{"formula": "rutile GeO2", "sg": "P42/mnm", "case": "defect pair of an As atom occupying a Ge lattice site and a Sb atom occupying a Ge lattice site, charge 0, atom: Sb with 6 O at 1.91 to 1.97 Å, part of the defect", "xc": "r²SCAN ΔSCF", "remark": "such values missed their lab check, which had only other elements", "Sb 3d BE shift referenced to the antimony-on-germanium defect with charge +1 [eV]": -0.74, "initial-state Sb 3d binding-energy shift with respect to the Sb_Ge defect with charge +1 [eV]": -0.64, "final-state contribution to the Sb 3d core-level shift relative to Sb on the Ge site in charge state +1 [eV]": -0.10}